First-principles data

Within HSE, orthorhombic HfTi2FeOs2Al6 [Imm2] (remark: doubtful: it includes the strain energy of another functional's geometry) is found to have an energy of mixing from HfTi2Os3Al6 and HfTi2Fe3Al6 in the Imm2 structure of -11.62 meV/atom.